- CdSeTeZn (space group R3m, no. 160), (10-10) in-plane biaxial strain of +1.2%: MACE-MPA-0 (machine-learned potential) lowest ω_opt(Γ) (< 0 if imaginary) 36.42 1/cm
- C2N3Nb4Zr (space group P-6m2, no. 187): PET-OMat-S (machine-learned potential) lowest ω_opt(Γ) (< 0 if imaginary) 79.50 1/cm
- AlBaGe (space group P-6m2, no. 187): PBE lowest ω_opt(Γ) (< 0 if imaginary) 48.24 1/cm
- marcasite-type As2Ru, (001) in-plane biaxial strain of +0.8%: MACE-MPA-0 (machine-learned potential) lowest ω_opt(Γ) (< 0 if imaginary) 114.8 1/cm
- Zn2GeSiN4 (space group Pc): PET-MAD-S 1.6 (machine-learned potential) lowest ω_opt(Γ) (< 0 if imaginary) 137.2 1/cm
- Co2MnNi (space group P4mm, no. 99): PET-OMat-S (machine-learned potential) lowest ω_opt(Γ) (< 0 if imaginary) 90.83 1/cm
- Bi2CaMg2 (space group P-3m1, no. 164), (0001) in-plane biaxial strain of +0.5%: PBEsol lowest ω_opt(Γ) (< 0 if imaginary) 57.06 1/cm
- HfNb2V3N6 (space group P3m1): SevenNet-0 (machine-learned potential) lowest ω_opt(Γ) (< 0 if imaginary) -144.9 1/cm
- MoO5W (space group Amm2, no. 38): PET-OMAD-S (machine-learned potential) lowest ω_opt(Γ) (< 0 if imaginary) 87.84 1/cm
- ZnGeN2 (space group R3m), on the lattice of ZnSiN2: AM05 lowest ω_opt(Γ) (< 0 if imaginary) 105.0 1/cm
- B2CoPt (space group I-4m2, no. 119): PET-OMat-S (machine-learned potential) lowest ω_opt(Γ) (< 0 if imaginary) 45.04 1/cm
- wurtzite InSb: PBEsol lowest ω_opt(Γ) (< 0 if imaginary) 26.86 1/cm